Calculated properties

* Hf1 N2 V1 (Imm2, #44): PBEsol magnetic moment 0.17 Bohr magnetons per atom
* Bi2 Cr1 Mn1 Yb1 (P3m1, #156), +3% biaxial strain in the (0001) plane, other dimensions held: PBE (remark: 4f moments left out) magnetic moment 0.10 Bohr magnetons per atom